[GGA-PBEsol] ordered Ba0.5Sr0.5MnF6 (space group R-3m, rhombohedral): mixing energy relative to SrMnF6 and BaMnF6 in the R-3m structure = 0.337 meV per atom, Poisson's ratio (Voigt–Reuss–Hill average) = 0.314, aggregate compressional wave velocity VP = 4.576 km s⁻¹, polycrystalline shear wave velocity = 2.383 km s⁻¹, Debye temperature derived from elastic moduli = 338.4 K